Q: What does r²SCAN+rVV10 give for Cs₆CrAs₄ [No. 186]?
A: The energy above hull is 36 meV/atom, the cohesive energy is 2.38 eV/atom and the density is 4.35 g/cm³.

Task: estimate the r²SCAN+rVV10 result for Ti₂TaS₆ [No. 12].
Answer: elastic constant (C46) 27.9 GPa

Q: What does r²SCAN+rVV10 shifted to the HSE06 gap give for Na₂PHS₄ [No. 31]?
A: The onset of direct absorption at 1 per μm is 3.82 eV, the calculated onset above band gap is 0.52 eV, the onset of direct absorption at 10 per μm is 4.69 eV, the direct absorption at 589 nm is 0.00 per μm and the efficiency of an ideal solar cell 0.5 μm thick by direct absorption is 0.2 %.

Q: What does r2SCAN give for SrPdZnGe₂ [No. 119]?
A: The interband ε2 (3 eV) is 16 and the interband ε2 (5 eV) is 6.9.